α-quartz SiO2(10-10) with 7.6 × 10¹⁴ vicinal silanols cm⁻², etch step (*O)3SiF + H2O(g) → (*O)2SiF(OH) + *OH (H2O breaking the Si-O back bond), simulation box with 1.31 nm² in-plane area by RPBE//r2SCAN+rVV10 (remark: not checked against measurements) => adsorption energy before reaction (negative if bound) -0.36 eV, reaction energy (from the separated reactants to the product) 0.05 eV, reaction energy (from the separated reactants to the product, at the best site found) -0.06 eV